Computed values

Calculations on Ge(100) slab with O surface coverage of 3.1 atoms per square nanometre, built from the bare p(2×2) surface with buckled dimers (lateral cell area of 1.28 nm²) with rev-vdW-DF2//r2SCAN+rVV10 (remark: a rebuilt layer, which a real surface needn't reach; r2SCAN+rVV10 missed its lab check on level shifts) yield a change in the vacuum level from the unmodified surface, with potentials aligned deep in the slab of 0.06 eV.
Calculations on the aqueous conversion of [Hf(C3H2O4)(OH)3(H2O)]⁻ (distorted octahedral, singlet, ligand bound by 2 carboxyl O) to [Hf(C3H2O4)(OH)3]⁻ (trigonal bipyramidal, singlet, ligand bound by 2 carboxyl O) (balanced by liquid water; ligand, in any protonation state: malonate) with r2SCAN-D4/SMD//B3LYP-D4 with no outer waters (remark: not checked against measurements) yield a standard ΔG at 25 °C of 18.5 kJ/mol.